DFT results

Crystal  Symmetry  Method  Result
Mn2Pd3Ag  P4/mmm, no. 123  r2SCAN  average Bader volume of Mn 11.2 Å³; average Bader volume of Pd 17.5 Å³; average Bader volume of Ag 16.2 Å³
VPd3Pt4  C2/m, no. 12  r2SCAN  elastic modulus c11 332 GPa; elastic modulus c12 189 GPa; elastic modulus c13 157 GPa; elastic modulus c22 302 GPa; elastic modulus c23 204 GPa; elastic modulus c33 331 GPa
Pb2ScNbO6  P2_1/c, no. 14  r2SCAN  distance between the nearest niobium and oxygen atoms 1.99 angstrom; distance between the nearest scandium and oxygen atoms 2.11 angstrom; distance between the nearest lead and oxygen atoms 2.56 angstrom
ordered GeSe0.25S0.75  Pm, no. 6  r²SCAN+rVV10  mh* along a 0.26 m_0; mh* along b 0.32 m_0; hole eff. mass (c direction) 5.2 m_0